Si0.5Ge0.5(100)-(2×1), with one H on each dimer atom, after replacing 6.5 H per nm² by Cl, lateral cell area of 1.23 nm² | r2SCAN+rVV10 (remark: one random arrangement of the alloy; this method missed its lab check on level shifts) | E_vac(modified) − E_vac(unmodified), each relative to the potential deep in the slab: 1.35 eV
rearranged form of α-cristobalite SiO2(101) with NH2, after replacing 2.5 NH2 per nm² by Cl, lateral cell area of 1.63 nm² | HSE06//r2SCAN+rVV10 (remark: the surface is metastable, as it has a lower form) | E_vac(modified) − E_vac(unmodified), each relative to the potential deep in the slab: 1.25 eV